{"formula": "clean amorphous InGaZnO₄ surface", "case": "etch step *GaBr2 + HBr(g) → *GaBr2-Br + H (on 1 Br) (HBr splitting its H-Br bond; once the site has reacted with 2 HBr), at a site with one Ga that starts bonded to O at 1.86, O at 1.96, O at 2.01, O at 2.03 and Br at 2.36 Å, 1.16 nm² cell", "xc": "r²SCAN+rVV10", "remark": "one patch of a glass that a learned potential made; the path only exchanges a proton, and ends with the molecule whole; the reference surface relaxed to a lower form; the site starts with other ligands than the equation's; so low a frequency is only rough", "lower limit of the transition-state imaginary vibrational frequency [1/cm]": 29}